Formula	Space group	Theory	Result
rock-salt TiN	Fm-3m	DFT-PBE	density of states within about 0.2 eV of the Fermi level 0.425 states/eV per atom
VWS2Se2	P-6m2	PBE+D3(BJ)	density of states within about 0.2 eV of the Fermi level 0.241 states/eV per atom; spin polarisation near the Fermi level -6.80 %; largest spin moment on one atom 0.784 μB